Calculated properties

DFT-PBE run on Pb2WMoO8 [C2, monoclinic] finished: lattice constant a = 7.817 Å, lattice constant b = 12.27 Å, lattice constant c = 5.527 Å
DFT-PBEsol run on Hf2Zr3TiN6 [P3m1, trigonal] finished: lattice constant a = 3.169 Å, lattice constant c = 15.53 Å
DFT-HSE06 run on R8 Si, (11-20)-oriented surface, H-terminated 11.7 Å slab finished: electron affinity = 3.68 eV
PBE+D3 run on CdGeI6 [P312, trigonal], free-standing 2D crystal, 2-layer finished: electron affinity = 5.85 eV
PET-OMat-S (machine-learned potential) run on TaGeSi [C2, monoclinic] finished: volume = 15.6 Å³/atom
PET-OMAD-S (machine-learned potential) run on zinc blende SiC, Ge-on-Si substitution, 1 out of 16 finished: substitution energy = 1.37 eV
SevenNet-l3i5 (machine-learned potential) run on Zn2CdO3 [Cmc2_1, orthorhombic], (100)-oriented surface, t_film = 5.1 Å finished: surface energy = 0.86 J/m2
DFT (LDA) run on IrCoCdSi [P4mm, tetragonal] finished: volume = 13.2 Å³/atom